DFT results

HSE gives Ni5Al [Pmmn] a calculated band-gap energy of 0.00 eV. HSE predicts that the (100) surface of FeCo2Pt [I-4m2] (3.6 Å film) has a calculated band-gap energy of 0.00 eV. HSEsol predicts that SnGeSeTe [No. 160] has a calculated band-gap energy of 0.61 eV. GGA-PBEsol predicts that a (10-10) slab of Ti3Mo3Al2 [No. 155] (thickness t = 6.1 Å) has a calculated band-gap energy of 0.00 eV.